rhombohedral LuTlPo$_{2}$ [R$\bar{3}$m]
functional: r²SCAN
atomic volume: 36 Å³/atom